Computed values

MnNi7 (Fm-3m) by r2SCAN, from the Fermi surface => mean plasma frequency 6.35 eV